Calculated properties

compound  space group  system  theory  remark  result
ordered WS1.5Se0.5  -  free-standing 2D crystal, +4% uniaxial strain along a shortest lattice vector  DFT-PBE  doubtful  electron affinity 3.87 eV
TeCr3O8  Pm  -  DFT-PBE  -  density of states within about 0.4 eV of the Fermi level 0.320 states/eV per atom; spin polarisation near the Fermi level 92.41 %; largest spin moment on one atom 1.892 μB
ordered Ge0.5Si0.5O2  P321  -  DFT (r2SCAN)  -  electron effective mass 0.57 electron masses
HgMg5Se2Te4  P3m1  -  DFT-PBE  without LO-TO splitting  highest zone-center phonon 302 cm⁻¹